Computed values

clean Ni(111) surface, surface Ni atom (bonded to 9 Ni, and to C of the adsorbate; 0.1 Å above the adsorbate-free surface's top heavy atom) beside the adsorbed product of the step ZnEt2 → ZnEt* + Et*, coverage 1.20 per nm² by r2SCAN on r2SCAN+rVV10 geometries (remark: the product may have lower forms) => Bader charge on Ni in the ground state 0.10 e, Ni Bader charge (core-hole state, incl. hole charge) 0.25 e, ground-state local spin moment of Ni 0.59 μ_B, Ni atomic spin moment (core-hole state) -0.02 μ_B
interstitial Ni in amorphous Si4O5N2, charge 0, mean over cells by DFT (r2SCAN) (remark: a learned potential made the glass) => Q_Bader(Ni) at the initial minimum of the migration path 0.13 e, initial-state total magnetic moment for migration 0.0 μ_B, NN distance of Ni (initial state, IS, of the migration path) 1.84 angstrom, lattice strain energy of the amorphous network before the migration jump 2.10 eV
TiSi2 [Cmcm, #63], Ni atom occupying a Si lattice site (Ni_Si), the lowest of the inequivalent sites by DFT (r2SCAN) => Bader charge on Ni -0.54 e, magnetic moment on the Ni atom 0 μ_B, Ω_rel -4.1 Å³, shortest Ni-Si interatomic distance 2.38 angstrom, shortest Ni-Ti interatomic distance 2.69 angstrom
an extra Ni atom in amorphous HfAl2O5, charge 0, mean over cells by DFT (r2SCAN) (remark: a learned potential made the glass) => Bader net charge qB of Ni at the top of the migration barrier 0.07 e, net spin moment at the transition state of migration 0.0 μ_B, shortest interatomic distance to Ni at the migration transition state 1.90 angstrom, glass strain energy at the top of the migration barrier 0.81 eV